Calculated properties

According to PBE, Si substituting for B in cristobalite-type BPO4 (space group I-4) (1 in 5) has a calculated max. energy gap near EF of 5.237 eV and a calculated gap between the highest occupied and lowest unoccupied levels of 0.000 eV.